Simulation summary

formula & symmetry & case & theory & remark & result \\
\hline
TiSnZr2Te8 & C2/m & biaxially strained by -1.5% in the (001) plane & r²SCAN+D3(BJ) & - & longest Ti bond length in the first coordination shell 2.828 Å; out-of-plane strain normal to (001) 1.889 % \\
Ti3Se4 & C2/m & under uniaxial strain of +0.75% in the [001] direction & DFT (PBEsol) & - & longest Ti bond length in the first coordination shell 2.729 Å; strain averaged over the two transverse directions -0.288 % \\
TiAgCu3Te4 & I222 & - & r2SCAN meta-GGA & - & longest Ti bond length in the first coordination shell 3.118 Å \\
HfTi2CrN4 & Cmmm & - & DFT (PBEsol) & - & longest Ti bond length in the first coordination shell 2.125 Å \\
TiUCsTe5 & Pmma & biaxially strained by +2.4% in the (001) plane & DFT (PBEsol) & - & longest Ti bond length in the first coordination shell 3.106 Å; out-of-plane strain normal to (001) -1.085 % \\
Ti4CoNi3Si4 & Pm & -1.5% uniaxial strain along [010] & r2SCAN meta-GGA & - & longest Ti bond length in the first coordination shell 2.915 Å; strain averaged over the two transverse directions 0.473 % \\
TiCo6Al6 & Immm & -1% biaxial strain in the (001) plane & DFT (PBEsol) & - & longest Ti bond length in the first coordination shell 3.127 Å; out-of-plane strain normal to (001) 0.826 % \\
BaPbTi2O6 & Amm2 & at 20 GPa & DFT (PBEsol) & - & longest Ti bond length in the first coordination shell 1.933 Å; volume change -10.04 % \\
Sn3TiO8 & Immm & - & HSE06 hybrid DFT & - & longest Ti bond length in the first coordination shell 1.996 Å \\
Sn3TiSSe7 & Pm & biaxially strained by -0.8% in the (001) plane & r²SCAN+D3(BJ) & - & longest Ti bond length in the first coordination shell 2.673 Å; out-of-plane strain normal to (001) 0.961 % \\
C2H12F6N6Ti & C2/m & biaxially strained by +2.4% in the (001) plane & HSE06+D3 & - & longest Ti bond length in the first coordination shell 1.874 Å; out-of-plane strain normal to (001) -2.470 % \\
CdPdMnTi & Pmmm & biaxially strained by -0.75% in the (010) plane & DFT (PBEsol) & doubtful & longest Ti bond length in the first coordination shell 2.921 Å; out-of-plane strain normal to (010) 0.768 % \\